DFT results

We ran PBE on ordered Mg0.375Cd0.125Hg0.25Zn0.25Te (C2) and found that its electron effective mass m* is 0.09 m0.
When ordered AlSb0.5As0.25P0.25 (P-42m) is calculated with PBE, the electron effective mass m* is 0.14 m0.
When NaLi2Ga3S3Se3 (P31m) is calculated with RPBE, the electron effective mass m* is 0.42 m0.
We ran PBE on ordered Rb2Se0.5S0.5 (P4/mmm) and found that its electron effective mass m* is 0.33 m0.
When ordered Ga0.5Al0.5Sb0.5As0.5 (I212121) is calculated with PBEsol (remark: doubtful), the electron effective mass m* is 0.12 m0.
When InGaTe5 (I-4) is calculated with LDA+SOC (remark: doubtful), the electron effective mass m* is 0.18 m0.
When a sheet of AlSe (C2/m) (1 layer) is calculated with r2SCAN+D4, the electron effective mass m* is 0.35 m0.
We ran PBEsol on Al5AsSbP3 (Pm) and found that its electron effective mass m* is 0.29 m0.
We ran PBEsol on ScCu2InO4 (C2/m) and found that its electron effective mass m* is 0.51 m0.
We ran PBE on Hf4Ni4Si3Ge (P-43m) and found that its electron effective mass m* is 0.63 m0.
When ordered Si0.5Ge0.5C2N4 (P-43m) is calculated with LDA, the electron effective mass m* is 1.07 m0.
We ran LDA on ordered YScAl0.5In1.5N4 (P2) and found that its electron effective mass m* is 0.18 m0.
We ran PBEsol on ZnSnO3 (C2/m) and found that its electron effective mass m* is 0.20 m0.
When MgCdZn4O6 (Cm) is calculated with r2SCAN, the electron effective mass m* is 0.20 m0.
When ordered Sb2S1.5Te1.5 (Cm) is calculated with r2SCAN+D4 (remark: doubtful), the electron effective mass m* is 0.21 m0.
When a 2D sheet of 1T-HfS2 (2-layer stack) is calculated with r2SCAN, the electron effective mass m* is 0.47 m0.
When a 2D sheet of ordered W0.5Mo0.5SSe (Cm) (2-layer stack) is calculated with optB88-vdW, the electron effective mass m* is 0.45 m0.
When In3Se2S (Cm) is calculated with vdW-DF2, the electron effective mass m* is 0.08 m0.
We ran BLYP+D3 on Cs3SnPb2I9 (P-3m1) and found that its electron effective mass m* is 0.15 m0.
When matlockite-type SrFCl (P4/nmm) is calculated with PBE, the electron effective mass m* is 0.58 m0.
We ran r2SCAN on a 2D sheet of WSSe (P-3m1) (2-layer stack) and found that its electron effective mass m* is 0.56 m0.
We ran r2SCAN on MgCd2Te2S (Imm2) and found that its electron effective mass m* is 0.15 m0.
When a 2D sheet of ZrSn2Se3S3 is calculated with PBEsol, the electron effective mass m* is 0.48 m0.
We ran PBEsol+D3(BJ) on Al6As4SbP (C222) (remark: doubtful) and found that its electron effective mass m* is 0.23 m0.
When WSO6 (R-3) is calculated with r2SCAN, the electron effective mass m* is 0.98 m0.
We ran PBEsol on In3AlGa2Zn3O12 (Cm) and found that its electron effective mass m* is 0.20 m0.
We ran LDA on ordered AlAs0.125P0.125Sb0.75 (Amm2) and found that its electron effective mass m* is 0.14 m0.
When TiRuO3 (R3c) is calculated with revPBE, the electron effective mass m* is 1.47 m0.
When Cd3MgZn2S4Se2 (P3m1) is calculated with PBE, the electron effective mass m* is 0.14 m0.
When ordered Li2Se0.25S0.75 (Pm-3m) is calculated with PBE, the electron effective mass m* is 0.40 m0.
We ran optB88-vdW on a 2D sheet of Hf2ZrS4Te2 (C2/m) (1-layer-thick film) and found that its electron effective mass m* is 0.44 m0.
We ran r2SCAN on ordered WTe0.25S0.75Se (Pm) (remark: doubtful) and found that its electron effective mass m* is 0.51 m0.